DFT results

According to r2SCAN, In<sub>3</sub>La<sub>4</sub> (R-3, rhombohedral) has a bulk modulus of 41 GPa.

At the r2SCAN level, RuYSi<sub>3</sub> (I4mm, tetragonal) shows a bulk modulus of 130 GPa.

At the r2SCAN+rVV10 level, LaNaO<sub>2</sub> (I4<sub>1</sub>/amd, tetragonal) shows a bulk modulus of 87 GPa.

According to r2SCAN, Ti<sub>2</sub>B<sub>2</sub>C (Cmcm, orthorhombic) has a bulk modulus of 266 GPa.